* tetragonal Ni2ZrSi2 [#139]: PBEsol ΔEf -0.90 eV atom⁻¹
* GaAlBAs3 [P3m1]: PBEsol ΔEf -0.06 eV atom⁻¹
* AuNi2Si [Fm-3m]: r2SCAN ΔEf -0.08 eV atom⁻¹
* L10 NiCu: PBE ΔEf 0.06 eV atom⁻¹
* Ba2Mg4Bi3As [Cm]: LDA ΔEf -0.73 eV atom⁻¹
* hexagonal RuCu [#187]: PBEsol ΔEf 0.34 eV atom⁻¹
* rhombohedral Hf2ZrB6 [#166]: PBEsol ΔEf -1.09 eV atom⁻¹
* tetragonal Ag2BC2 [#139]: PBEsol ΔEf 1.22 eV atom⁻¹
* cubic Ca4TeS3 [#221]: PBE ΔEf -1.95 eV atom⁻¹
* 3C-SiC [F-43m]: PBEsol ΔEf -0.27 eV atom⁻¹; vs experiment: formation enthalpy = -65.3 kJ/mol (β, cubic, 298 K)
* TiTaNb2 [P4mm]: PBE ΔEf 0.04 eV atom⁻¹
* cubic Re3Ga [#223]: PBEsol ΔEf 0.26 eV atom⁻¹
* VFeBi [F-43m]: PBEsol ΔEf 0.15 eV atom⁻¹
* RbO2 [I4/mmm]: revPBE (remark: doubtful: it includes the strain energy of another functional's geometry) ΔEf -0.63 eV atom⁻¹; vs experiment: RbO2 (tetragonal CaC2 type, I4/mmm): formation enthalpy = -285 kJ/mol (298 K)
* cubic TiTaCu2 [#225]: r2SCAN ΔEf 0.09 eV atom⁻¹
* ScAg2Mg [Fm-3m]: LDA ΔEf -0.33 eV atom⁻¹
* tetragonal Zr2NbCN2 [#107]: SCAN (remark: doubtful: it includes the strain energy of another functional's geometry) ΔEf -1.40 eV atom⁻¹
* trigonal Ti2CuAl [#156]: PBEsol ΔEf -0.10 eV atom⁻¹
* Cu3Au-type HfIr3: PBE ΔEf -0.76 eV atom⁻¹
* Hf3NbC4 [Pm-3m]: LDA ΔEf -0.94 eV atom⁻¹
* RbO3Cl [R3m]: LDA (remark: doubtful: it includes the strain energy of another functional's geometry) ΔEf -1.08 eV atom⁻¹; vs experiment: formation enthalpy = -93.8 kcal/mol (298 K)
* hexagonal SrZn5 [#191]: PBEsol+D3(BJ) ΔEf -0.21 eV atom⁻¹
* rock-salt AgCl [Fm-3m]: MACE-MPA-0 (machine-learned potential) ΔEf -0.53 eV atom⁻¹; vs experiment: formation enthalpy = -127.07 kJ/mol (298.15 K)
* cubic Cu4I3Br [#215]: PET-OMAD-S (machine-learned potential) ΔEf -0.26 eV atom⁻¹